Compound; Symmetry; Functional; Remark; Magnetic moment [μ_B/atom]
K3Mg4Se4Br3; Amm2; r2SCANh; -; 0.00
AuRuF6; P-1; DFT-r2SCAN; -; 0.00
Mg3O(CO3)2; P-62m; HSEsol; -; 0.00
ThRhBi; F-43m; r2SCAN+rVV10; -; 0.00
CdBrF; Pnma; HSEsol; -; 0.00
Ba2AgCoS4; P2_1/m; r2SCAN+rVV10; -; 0.00
Y3Cu2Ge3; P-62m; DFT-PBE; -; 0.00
BaAuP; P6_3/mmc; DFT-PBE; -; 0.00
NiNbSe2; Pmna; r2SCAN+rVV10; -; 0.00
K6Ni5Mn6O23; P1; r2SCAN+U; the magnetic order is undecided; 0.00
elpasolite Cs2LiLaBr6; Fm-3m; r2SCAN+rVV10; -; 0.00
CsCaCo4P4; P4/mmm; DFT-r2SCAN; the magnetic order is undecided; 0.17
CsNbF6; P3m1; PBE0; -; 0.00
SrPbSiO3(SeO3); Cm; DFT-r2SCAN; -; 0.00
Sr3Co2N4; I4/mmm; DFT-r2SCAN; -; 0.00
Cs2Al2Sb2O7; P-3m1; r2SCAN+rVV10; -; 0.00